{"compound": "Mg₂LaGdSc₄Pt₄", "space_group": "No. 12", "method": "GGA-PBEsol", "mixing enthalpy with respect to P-3m1 MgLaSc₂Pt₂ and P-3m1 MgGdSc₂Pt₂ [meV per atom]": 3.225, "νH": 0.353, "aggregate compressional wave velocity VP [km/s]": 3.633, "polycrystalline transverse sound velocity [km/s]": 1.730, "Debye temperature from elastic wave velocities [K]": 211.3}